First-principles data

Q: What does HSE06 give for Ag on the Ti site (AgTi) in Ti4O5 (I4/m) (1 of 16 replaced) (remark: doubtful: the cell isn't fully relaxed)?
A: The substitution energy E_sub is 3.91 eV.

Task: estimate the LDA result for a (010)-oriented RbHgF2Br surface (P2_1/m) (t_film = 4.8 Å) (remark: doubtful: it includes the strain energy of another functional's geometry).
Answer: surface energy σ 0.20 J m-2

Q: What does r2SCAN give for the (100) surface of Y3Ir (Pnma) (10.7 Å film)?
A: The surface energy σ is 1.32 J m-2.

Q: What does SevenNet-0 (machine-learned potential) give for a neutral Ca-site vacancy (VCa) (10-fold site) in Ca4Cu (P-1) (copper-rich, 30 atoms/cell) (remark: doubtful: a label or description may not fit the structure that was computed)?
A: The formation energy is 0.55 eV.

Q: What does HSE06 give for Te on the Ta site (TeTa) (site 2 of 2) in 6R-TaS2 (1 of 8 replaced)?
A: The D(E) averaged from about 0.4 eV below to about 0.4 eV above EF is 0.330 states/eV per atom.

Task: estimate the PBEsol result for a neutral O vacancy (site 5 of 5) in SrFe12O19 (P63/mmc) (64-atom cell, from the pure elements) (remark: doubtful).
Answer: formation energy 4.53 eV

Task: estimate the HSE06 result for a neutral P-site vacancy (VP) in La3P2S (P-3m1) (supercell of 54 atoms).
Answer: D(E) averaged from about 0.4 eV below to about 0.4 eV above EF 0.294 states/eV per atom

Q: What does r²SCAN+D3(BJ)-ATM give for O on the N site (ON) (next to 2 Nb and 4 Ti) in Ti3Nb2C2N3 (I4/mmm) (1 of 15 replaced)?
A: The substitution energy E_sub is -1.81 eV.